Calculated properties

- cubic CsCu3TiS4 [P-43m]: hybrid DFT (HSE06) calculated E_g^dir 3.31 eV
- ThGeO4 [P6222]: DFT (r2SCAN) crystal density 6.10 g/cm³, E_coh 6.43 eV atom⁻¹ [measured: ThGeO4 (scheelite (α), I41/a): density = 8.05 g/cm³ (X-ray density)]